formula  system  method  remark  interlayer shear mode frequency in the rigid-layer approximation [cm⁻¹]  ω_LBM (rigid layers) [cm⁻¹]
bilayer of MoSSe (S-Mo-Se from the bottom) on MoSSe (Se-Mo-S from the bottom) in AbA BaB stacking  sites lettered from the bottom, anions in capitals  rev-vdW-DF2  not checked against measurements  18.6  34.9